Calculated properties

crystal & symmetry & system & theory & average volume per atom [Å3/atom] \\
\hline
Ag2HgSiO4 & Pc & -0.8% uniaxial strain along [010] & PBEsol & 14 \\
tetragonal Cu$_{9}$NiPt$_{2}$ & P4/mmm, tetragonal & -1% (110) biaxial strain & EAM (force field) & 12 \\
hexagonal Sn$_{3}$MnTi$_{5}$ & P6$_{3}$/mcm, hexagonal & - & PBE & 18 \\
hexagonal CuNiMg$_{4}$ & P6$_{2}$22, hexagonal & - & PBE & 18 \\
tetragonal Ni$_{3}$PtCo$_{3}$W & P$\bar{4}$m2, tetragonal & uniaxially strained by +2% along [110] & CHGNet 0.3.0 (machine-learned potential) & 12 \\
monoclinic Ru$_{2}$GeSi & P2$_{1}$, monoclinic & -1% (001) biaxial strain & SevenNet-l3i5+D3(BJ) (machine-learned potential) & 13 \\
trigonal MoHf$_{2}$N$_{3}$ & P$\bar{3}$m1, trigonal & +2.4% (0001) biaxial strain & PET-OMAD-S (machine-learned potential) & 11 \\
Pb2TiAsO6 & Fm-3m & at 4 GPa & PBEsol & 12 \\
AuNiPdSn & P3m1 & -3% biaxial strain in the (11-20) plane & PBE & 18 \\
monoclinic Ga$_{4}$AsSb$_{3}$ & Cm, monoclinic & at 0.5 GPa & PBEsol & 27 \\
BeHgZn2Te4 & Pm & +1.5% biaxial strain in the (001) plane & MACE-MPA-0 (machine-learned potential) & 30 \\
trigonal WSSe & P$\bar{3}$m1, trigonal & - & PBE+D3(BJ) & 19 \\